According to r2SCAN meta-GGA, WC-type tungsten mononitride (+3% uniaxial strain along [0001]) has a calculated energy band gap of 0.0 eV.

According to MACE-MPA-0 (machine-learned potential), Hf2FeN (space group No. 166) has a C44 of 52.61 GPa, a Poisson's ratio (Voigt–Reuss–Hill average) of 0.299, a vL (polycrystal) of 4.016 km s⁻¹, a transverse wave speed cT in a polycrystalline solid of 2.149 km s⁻¹ and a Debye characteristic temperature from elastic data of 295.4 K.